Simulation summary

| Crystal | Space group | Case | Theory | Result |
|---|---|---|---|---|
| ZrRuNiIn | F-43m | Hf substituting for Zr, 1 in 8 | optB88-vdW | density of states within about 0.4 eV of the Fermi level 0.671 states/eV per atom |
| Al3InPAs3 | R3m, No. 160 | (11-20) surface plane, thickness t = 4.1 Å | hybrid DFT (HSE06) | theoretical smallest direct gap 2.813 eV |